We ran r2SCAN+rVV10 on lanthanum-doped Hf<sub>0.5</sub>Zr<sub>0.5</sub>O<sub>2</sub> in the polar Pca2_1 phase, La on 6.25% of cation sites with compensating V_O on 1.56% of O sites (polar-phase (001) in-plane lattice, ε<sub>∥</sub> = +2%, this phase in its lowest-energy epitaxial orientation, single quasirandom Hf<sub>15</sub>Zr<sub>15</sub>La<sub>2</sub>O<sub>63</sub> supercell) and found that its effective coordination of La atoms is 6.5, its mean bond length around La is 2.404 angstrom, its effective coordination of Hf atoms is 6.6, its mean bond length around Hf is 2.139 angstrom, its effective coordination of Zr atoms is 6.4 and its mean bond length around Zr is 2.146 angstrom.
We ran r2SCAN+rVV10 on polar orthorhombic (Pca21) HfO2 with La on 6.25% of the cation sites and compensating vacancies on 1.56% of the O sites ((111) film at -1% biaxial strain, one quasi-random Hf30La2O63 cell) and found that its effective coordination of La atoms is 6.5, its mean bond length around La is 2.381 angstrom, its effective coordination of Hf atoms is 6.6, its mean bond length around Hf is 2.123 angstrom, its effective coordination of O atoms is 3.3 and its mean bond length around O is 2.128 angstrom.